DFT results

When an unsaturated bond on a C atom bonded to three Si atoms, close to the interface of SiO2 on the polar faces of 4H-SiC, model 4 (0.8 Å into the 4H-SiC from interface 2, the C face, (000-1), of 4H-SiC against SiO2, total charge 0, reaction: C• + H2 → C-H + H) is calculated with HSE (remark: one path at one site in one model; this method missed its lab check), the relative energy of the initial state (zero: separated neutral dangling bond and H2 gas molecule) is 0.33 eV, the saddle-point energy relative to the neutral dangling bond and H2 at infinite separation is 0.90 eV, the energy of the final state with respect to the neutral dangling bond plus free H2 is 0.30 eV and the reaction energy from isolated reactants to isolated products is 0.12 eV.
When a dangling bond on an N atom bonded to three Ga, near the HfO2–GaN(0001) interface (1.1 Å into the GaN from interface 2, the N face, (000-1), of GaN against HfO2, total charge 0, reaction: N• + H2 → N-H + H) is calculated with LC-ωPBE (remark: one path at one site in one model; the released atom ends up bonded, not free; may include a change elsewhere in the stack; the start is hardly a minimum; not checked against measurements), the relative energy of the initial state (zero: separated neutral dangling bond and H2 gas molecule) is 0.75 eV.
We ran HSE on a Si dangling bond (backed by two Si and one O) near the interface of HfO2/nitrided SiO2 on Si(001) (0.4 Å into the Si from interface 4, the lower (001) face of Si against SiO2, total charge 0, reaction: Si• + H2 → Si-H + H) (remark: one path at one site in one model; the released atom ends up bonded, not free; this method missed its lab check) and found that its relative energy of the initial state (zero: separated neutral dangling bond and H2 gas molecule) is 0.01 eV and its reaction energy from isolated reactants to isolated products is 0.88 eV.
When a dangling Ge orbital (three Ge back-bond partners) close to the boundary between a nitrided GeO2 dielectric and (001)-oriented Ge (0.9 Å into the Ge from interface 2, total charge 0, reaction: Ge• + H2 → Ge-H + H) is calculated with r²SCAN+rVV10 (remark: one path at one site in one model; the released atom ends up bonded, not free; not checked against measurements), the relative energy of the initial state (zero: separated neutral dangling bond and H2 gas molecule) is -0.11 eV, the saddle-point energy relative to the neutral dangling bond and H2 at infinite separation is 1.51 eV, the energy of the final state with respect to the neutral dangling bond plus free H2 is 0.76 eV and the reaction energy from isolated reactants to isolated products is 1.72 eV.
We ran RPBE on an N DB with two Si back bonds near the Si3N4/GaN interfaces on the polar faces (2.4 Å into the amorphous Si3N4 from interface 2, the N face, (000-1), of GaN against Si3N4, total charge 0, reaction: N• + H2 → N-H + H) (remark: one path at one site in one model; the released atom ends up bonded, not free; not checked against measurements) and found that its relative energy of the initial state (zero: separated neutral dangling bond and H2 gas molecule) is 0.81 eV, its saddle-point energy relative to the neutral dangling bond and H2 at infinite separation is 1.66 eV and its reaction energy from isolated reactants to isolated products is 0.72 eV.
When an N dangling bond (backed by two Ga and one Al) near the interface of Si3N4 on the polar faces of Al0.25Ga0.75N (1.0 Å into the Al0.25Ga0.75N from interface 2, the N face, (000-1), of Al0.25Ga0.75N against Si3N4, total charge 0, reaction: N• + H2 → N-H + H) is calculated with LC-ωPBE (remark: one path at one site in one model; the dangling bond's spin starts on another atom; the bonds that change differ from those named; the released atom ends up bonded, not free; an end point may not be fully relaxed; the path dips below its start; not checked against measurements), the relative energy of the initial state (zero: separated neutral dangling bond and H2 gas molecule) is 0.63 eV.
When an undercoordinated Si atom with a dangling bond and bonds to one Ge and two Si near the interface of nitrogen-incorporated SiO2 on Si0.75Ge0.25(110) constrained in plane to the Si lattice (0.6 Å into the Si0.75Ge0.25 from interface 1, total charge 0, reaction: Si• + H2 → Si-H + H) is calculated with r²SCAN+rVV10 (remark: one path at one site in one model; the released atom ends up bonded, not free; the same calculation in HSE06 missed its lab check), the relative energy of the initial state (zero: separated neutral dangling bond and H2 gas molecule) is 0.16 eV, the saddle-point energy relative to the neutral dangling bond and H2 at infinite separation is 1.12 eV, the energy of the final state with respect to the neutral dangling bond plus free H2 is 0.45 eV and the reaction energy from isolated reactants to isolated products is 1.21 eV.
We ran HISS on an As dangling bond (backed by one As, one Ga and one In) near the interface of Al2O3 on As-terminated In0.5Ga0.5As(001) (1.4 Å into the In0.5Ga0.5As from interface 2, the lower As-terminated (001) face of In0.5Ga0.5As against Al2O3, total charge 0, reaction: As• + H2 → As-H + H) (remark: one path at one site in one model; the dangling bond's spin starts on another atom; the released atom ends up bonded, not free; not checked against measurements) and found that its relative energy of the initial state (zero: separated neutral dangling bond and H2 gas molecule) is -0.13 eV and its reaction energy from isolated reactants to isolated products is 1.47 eV.